Computed values

crystal; symmetry; case; functional; density of states within about 0.2 eV of the Fermi level [states/eV per atom]
(100) Hf₄N₄Ta surface; I4/m, tetragonal; slab thickness = 14.0 Å; HSE; 0.263